First-principles data

Formula & Space group & Method & Theoretical band gap Eg [eV] \\
\hline
CrSn₄ & Im3̄m & PBEsol+SOC & 0.00 \\